DFT results

RPBE//r2SCAN+rVV10 predicts that the reaction Si(nBu)(OH)3 → Si(nBu)(OH)2* + OH* (Si(nBu)(OH)3 = butyltrihydroxysilane) on bare W(110) (1.13 nm² cell) (remark: r2SCAN+rVV10 missed its lab check on barriers) has a saddle-point energy relative to the isolated reactants of 0.15 eV.
B3LYP-D4/C-PCM gives the third transition state (TS3) in the mechanism by which H3PO4 breaks the Hf–O bond of Hf(OH)2F-OHf(OH)3 (a cluster representing HfO2) in water (3 further explicit waters, etchant at 1 mol/L, a path on which the metal first binds the new group; at this point: Hf-O breaks) a hafnium–oxygen separation along the bond to the leaving group of 3.110 Å and an imaginary frequency (absolute value) of 111 1/cm.
one-shot HSE06 on r2SCAN+rVV10 orbitals and geometries predicts that a free-standing (-111) film of 5 cation layers cut from monoclinic (P21/c) Hf0.5Zr0.5O2 (Hf and Zr in alternate planes, with 1 H2O taken up on each face per 44 Å² cell) (remark: not checked against measurements) has an energy above the monoclinic bulk (space group P21/c), with H2O referenced to the free molecule at 0 K of 167.9 meV per cation.
r2SCAN-D4//PBE0-D3(BJ) gives the gas-phase reaction BCl2(dmp) → BCl2 + dmp (dmp: 3-dimethylaminopropyl) (remark: not checked against measurements) a BDE at 298 K of 484.1 kJ mol⁻¹.